Calculated properties

Within r2SCAN+SOC, the (110) surface of Pt2Pd3Cu in P4/mmm (3.9 Å film) (remark: doubtful: it includes the strain energy of another functional's geometry) is found to have a surface energy of 1.90 J/m².
C substituting for O (site 8 of 8) in SiO2 in C2/m (1 in 24) was studied in SCAN+rVV10, where its calculated widest gap near the Fermi level equals 3.137 eV and its calculated gap between filled and empty levels equals 3.137 eV. In the lab, undoped SiO2 (hexagonal, P3121) shows a band gap of 8.9 eV (direct).